DFT results

transition-state theory on r2SCAN+rVV10 gives a single Rh adatom on the Cu(100) surface (remark: this method missed its lab check on barriers) a rate per path of hopping in the easiest direction (25 °C) of 0.0033 s⁻¹, a rate per path of hopping in the easiest direction (100 °C) of 3.5 s⁻¹, a rate per path of hopping in the easiest direction (250 °C) of 10000 s⁻¹ and a rate per path of hopping in the easiest direction (400 °C) of 840000 s⁻¹.

transition-state theory on RPBE with PBEsol's prefactor gives a single Rh adatom on Rh(111) at −1.5% biaxial strain (remark: not checked against measurements; only a scale, as the barrier is under 3 kT) a rate per path of hopping in the easiest direction (400 °C) of 1.7e+11 s⁻¹.

transition-state theory on PBEsol with r2SCAN+rVV10's prefactor predicts that a single Mo adatom on the Zn(0001) surface (remark: the same calculation in r2SCAN+rVV10 missed its lab check on barriers; functionals disagree on its spin) has a rate per path of hopping in the easiest direction (25 °C) of 0.0052 s⁻¹, a rate per path of hopping in the easiest direction (100 °C) of 7.1 s⁻¹, a rate per path of hopping in the easiest direction (250 °C) of 26000 s⁻¹ and a rate per path of hopping in the easiest direction (400 °C) of 2.5e+06 s⁻¹.

transition-state theory on r2SCAN+rVV10 predicts that a single Cu adatom on Ta(110) under 1.5% of biaxial compression (remark: not checked against measurements) has a rate per path of hopping in the easiest direction (25 °C) of 1e+07 s⁻¹, a rate per path of hopping in the easiest direction (100 °C) of 1.1e+08 s⁻¹, a rate per path of hopping in the easiest direction (250 °C) of 1.6e+09 s⁻¹ and a rate per path of hopping in the easiest direction (400 °C) of 7e+09 s⁻¹.

transition-state theory on r2SCAN+rVV10 with RPBE's prefactor gives Ru/Co(0001) (single Ru adatom, 0.25 ML S) (remark: not checked against measurements; the added element's arrangement is assumed) a rate per path of hopping in the easiest direction (25 °C) of 6.5 s⁻¹, a rate per path of hopping in the easiest direction (100 °C) of 1600 s⁻¹, a rate per path of hopping in the easiest direction (250 °C) of 820000 s⁻¹ and a rate per path of hopping in the easiest direction (400 °C) of 2.6e+07 s⁻¹.

transition-state theory on r2SCAN+rVV10 predicts that H_1 on clean TiN(100) (remark: this method missed its lab check on barriers; the program warned about an electronic state) has a rate per path of hopping in the easiest direction (25 °C) of 6400 s⁻¹, a rate per path of hopping in the easiest direction (100 °C) of 450000 s⁻¹, a rate per path of hopping in the easiest direction (250 °C) of 5.9e+07 s⁻¹ and a rate per path of hopping in the easiest direction (400 °C) of 8.9e+08 s⁻¹.

transition-state theory on r2SCAN+rVV10 predicts that a single In atom adsorbed on monolayer MoS2 (remark: this method missed its lab check on barriers; the saddle is unconfirmed; may depend on the cell and k-mesh; only a scale, as the barrier is under 3 kT) has a rate per path of hopping in the easiest direction (250 °C) of 1.7e+11 s⁻¹ and a rate per path of hopping in the easiest direction (400 °C) of 2.9e+11 s⁻¹.

transition-state theory on rev-vdW-DF2 with r2SCAN+rVV10's prefactor gives Au_1 on clean GaN(10-10) (remark: the same calculation in r2SCAN+rVV10 missed its lab check on barriers) a rate per path of hopping in the easiest direction (25 °C) of 1.1e+06 s⁻¹, a rate per path of hopping in the easiest direction (100 °C) of 2.4e+07 s⁻¹, a rate per path of hopping in the easiest direction (250 °C) of 8.2e+08 s⁻¹ and a rate per path of hopping in the easiest direction (400 °C) of 5.7e+09 s⁻¹.

transition-state theory on r2SCAN+rVV10 predicts that a single Ru adatom on Ga-substituted W(110) (Ga in 1/4 of the top layer) (remark: not checked against measurements; the added element's arrangement is assumed) has a rate per path of hopping in the easiest direction (25 °C) of 1.1e-08 s⁻¹, a rate per path of hopping in the easiest direction (100 °C) of 0.00012 s⁻¹, a rate per path of hopping in the easiest direction (250 °C) of 5.0 s⁻¹ and a rate per path of hopping in the easiest direction (400 °C) of 1800 s⁻¹.

transition-state theory on RPBE with r2SCAN+rVV10's prefactor gives a lone Ru adatom on two epitaxial Cu monolayers strained to the in-plane lattice of the underlying Ir(111) (remark: not checked against measurements; the adatom is metastable, as it's lower once it enters or rearranges the surface; it's partly embedded in the top layer; the added element's arrangement is assumed; only a scale, as the barrier is under 3 kT) a rate per path of hopping in the easiest direction (100 °C) of 3.6e+11 s⁻¹, a rate per path of hopping in the easiest direction (250 °C) of 7.6e+11 s⁻¹ and a rate per path of hopping in the easiest direction (400 °C) of 1.1e+12 s⁻¹.

transition-state theory on r2SCAN+rVV10 with PBEsol's prefactor gives a single Cu adatom on the Ru(10-10) surface (remark: this method missed its lab check on barriers; the slab's magnetism may be an artefact) a rate per path of hopping in the easiest direction (25 °C) of 1.1e+08 s⁻¹, a rate per path of hopping in the easiest direction (100 °C) of 9.2e+08 s⁻¹, a rate per path of hopping in the easiest direction (250 °C) of 1.1e+10 s⁻¹ and a rate per path of hopping in the easiest direction (400 °C) of 4.3e+10 s⁻¹.

transition-state theory on PBEsol with r2SCAN+rVV10's prefactor predicts that a single F adatom on bare α-Al2O3(0001) (remark: the same calculation in r2SCAN+rVV10 missed its lab check on barriers) has a rate per path of hopping in the easiest direction (25 °C) of 4.5e-30 s⁻¹, a rate per path of hopping in the easiest direction (100 °C) of 1.4e-21 s⁻¹, a rate per path of hopping in the easiest direction (250 °C) of 6.9e-12 s⁻¹ and a rate per path of hopping in the easiest direction (400 °C) of 1.7e-06 s⁻¹.